Q: What does DFT-r2SCAN give for a two-dimensional (2D) nanosheet of GaSe (+0.5% uniaxial strain along a shortest lattice vector)?
A: The mean electron effective mass is 0.17 electron masses.

Q: What does DFT-PBE give for chalcopyrite MgSiP2 (-1.5% biaxial strain in the (001) plane)?
A: The mean electron effective mass is 0.35 electron masses.

Q: What does GLLB-SC give for trigonal Ca2PF in P-3m1?
A: The mean electron effective mass is 0.43 electron masses.

Task: estimate the DFT-r2SCAN result for tetragonal CSiO4 in I41md (+2.4% uniaxial strain along [110]).
Answer: mean electron effective mass 0.48 electron masses

Q: What does DFT-PBE give for tetragonal Sr3SnTi2O9 in P4/mmm?
A: The mean electron effective mass is 0.65 electron masses.

Task: estimate the mBJ result for orthorhombic CdBeSSe in Pmm2.
Answer: mean electron effective mass 0.27 electron masses

Task: estimate the DFT-PBEsol result for trigonal ordered Sn0.25Ge0.5Si0.25O2 in P3.
Answer: mean electron effective mass 0.71 electron masses

Task: estimate the DFT-PBE result for InAl2N3 in Cm (+0.8% biaxial strain in the (100) plane).
Answer: mean electron effective mass 0.21 electron masses

Q: What does DFT-PBE give for CsLiS2 in P3m1?
A: The mean electron effective mass is 0.57 electron masses.

In experiments on SiO2 (amorphous), the electron mass is 0.5 m_e (film, tunnelling effective mass, thermally grown thin oxide, Fowler-Nordheim tunnelling).
Q: What does RPBE give for monoclinic SiO2 in Cc (+3% uniaxial strain along [010])?
A: The mean electron effective mass is 0.57 electron masses.

Q: What does DFT-PBEsol give for monoclinic MgCd2Zn3O6 in Cm (+1.2% biaxial strain in the (100) plane)?
A: The mean electron effective mass is 0.12 electron masses.

As measured, BaTiO3 (P4mm) has an electron mass of 6.5 m_e (n-type).
Q: What does GLLB-SC give for cubic BaTiO3 (-0.5% uniaxial strain along [110])?
A: The mean electron effective mass is 0.77 electron masses.

Q: What does DFT-PBE give for orthorhombic Mg4CaO5 in Immm?
A: The mean electron effective mass is 0.36 electron masses.

Q: What does DFT-PBEsol give for rhombohedral ordered ZnSe0.2Te0.8 in R3m?
A: The mean electron effective mass is 0.10 electron masses.

Task: estimate the DFT-r2SCAN result for a sheet of InGaS2.
Answer: mean electron effective mass 0.23 electron masses

Q: What does DFT-PBEsol give for Ba3Mn2O8 in R-3m?
A: The mean electron effective mass is 1.64 electron masses.